Computed values

At the rev-vdW-DF2 level, CHC/IrSi(011), Si-terminated, axes b < a < c shows a d_min(C–Si), adsorbate C to surface Si of 1.80 Å, a d_min(C–Ir), adsorbate C to surface Ir of 2.08 Å, an internal C-C bond length of the adsorbate of 1.42 Å and a d_C–H of the adsorbed species of 1.09 Å.
At the rev-vdW-DF2 level, C2 surface species on a Mo3Si(110) slab with silicon termination shows a d_min(C–Si), adsorbate C to surface Si of 1.81 Å, a d_min(C–Mo), adsorbate C to surface Mo of 2.19 Å and an internal C-C bond length of the adsorbate of 1.34 Å.
At the rev-vdW-DF2 level, CH3C(CH)NCH surface species on a CoSi2(111) slab with silicon termination shows a d_min(C–Si), adsorbate C to surface Si of 1.91 Å, a d_min(C–Co), adsorbate C to surface Co of 2.03 Å, a d_min(N–Si), adsorbate N to surface Si of 1.83 Å, a longest C-N bond length in the adsorbate of 1.47 Å and a r_max(C–C), adsorbate-internal bonds of 1.50 Å.
According to rev-vdW-DF2, Cp adsorbed on Si-terminated ZrSi2(021) (axes c < a < b) has a d_min(C–Si), adsorbate C to surface Si of 1.99 Å, a d_min(C–Zr), adsorbate C to surface Zr of 2.82 Å and a r_max(C–C), adsorbate-internal bonds of 1.48 Å.
According to rev-vdW-DF2, CH3NCH2 surface species on a TaSi2(10-12) slab with silicon termination has a d_min(C–Si), adsorbate C to surface Si of 1.91 Å, a d_min(N–Si), adsorbate N to surface Si of 1.93 Å, a d_min(N–Ta), adsorbate N to surface Ta of 2.27 Å, a longest C-H bond length in the adsorbate of 1.11 Å and a d_C–N of the adsorbed species of 1.48 Å.
According to rev-vdW-DF2, CH2 adsorbate on Ni-terminated δ-Ni2Si(100) (lattice axes b < a < c) has a d_min(C–Si), adsorbate C to surface Si of 1.85 Å, a d_min(C–Ni), adsorbate C to surface Ni of 1.97 Å and a d_C–H of the adsorbed species of 1.10 Å.
According to rev-vdW-DF2, CH3CH2CH* on mixed Ru/Si-terminated RuSi(110) (CsCl structure) has a d_min(C–Si), adsorbate C to surface Si of 1.87 Å, a d_min(C–Ru), adsorbate C to surface Ru of 2.16 Å, a d_min(H–Ru), adsorbate H to surface Ru of 1.85 Å, a longest C-H bond length in the adsorbate of 1.19 Å and an internal C-C bond length of the adsorbate of 1.53 Å.
According to rev-vdW-DF2, CH3NCCH2 on Si-terminated RhSi(011) in the MnP structure, indexed with b < a < c has a d_min(C–Si), adsorbate C to surface Si of 2.03 Å, a d_min(C–Rh), adsorbate C to surface Rh of 2.06 Å, a d_min(N–Si), adsorbate N to surface Si of 1.82 Å, a d_C–H of the adsorbed species of 1.10 Å, an internal C-C bond length of the adsorbate of 1.46 Å and a longest C-N bond length in the adsorbate of 1.46 Å.